DFT results

transition-state theory on rev-vdW-DF2//r2SCAN+rVV10 predicts that the reaction O-WF5* + MeOH → O-WF4(OMe)* + HF (co-reactant's ligand exchange; following O-H* + WF6 → O-WF5* + HF; the grafted W is bonded to one O of the surface) on α-cristobalite SiO2(101) surface with 4.9 single silanol groups/nm² (periodic cell with a 1.63 nm² cross section) (remark: r2SCAN+rVV10 missed its lab check on barriers) has a log10 of the rate constant of crossing the barrier in s⁻¹ (from the adsorbed state, 300 °C) of 2.9 and a log10 of the rate constant of crossing the barrier in s⁻¹ (from the adsorbed state, 400 °C) of 3.9.